DFT results

rubidium hexafluororuthenate(V) [R-3m, No. 166] by PBEsol+U+SOC => largest on-site spin moment 2.056 μ_B, maximum magnitude of the site-projected orbital moment 0.037 μ_B
TaMnNiRh [I-4m2], +1.5% uniaxial strain along [001] by HSE06 (remark: doubtful: it relaxed to a cell whose proportions differ from the given one's by over 8%) => average volume per atom 14.2 A^3/atom
C5N4 [R3c] by r2SCAN+D3(BJ) (remark: doubtful) => electron effective mass 2.24 m₀
KBa2O6Cl [R-3m] by PBEsol => lowest zone-center optical phonon frequency (negative if imaginary) 84.95 cm⁻¹, ε_∞ (isotropic average) 3.919, strong optical absorption onset E_onset at 10 μm⁻¹ 5.100 eV, power reflection coefficient at 589 nm 13.02 %, 589 nm refractive index 2.129, extinction coefficient k at 589 nm 0.004
AlCoRu2 [P4/mmm, No. 123] by optPBE-vdW => bulk modulus K 217 GPa
HfZr4C4As [I4/mmm] by SevenNet-l3i5 (machine-learned potential) => Voigt–Reuss–Hill shear modulus 110.6 GPa, Young's modulus E in the Hill approximation 278.4 GPa, single-crystal elastic constant C11 347.8 GPa, single-crystal elastic constant C12 154.1 GPa, single-crystal elastic constant C13 64.81 GPa, single-crystal elastic constant C33 468.5 GPa
CuGa2Te4 [Fmm2, No. 42] by HISS => average DOS within approximately ±0.4 eV of the Fermi level 0.375 states/eV per atom
bismuth(III) telluride [P-3m1, No. 164], -1% biaxial strain in the (0001) plane by PBEsol+D3(BJ) => electron effective mass 0.11 m₀ [measured: unstrained Bi2Te3 (tetradymite, R-3m): electron mass 0.58 m_e (density-of-states)]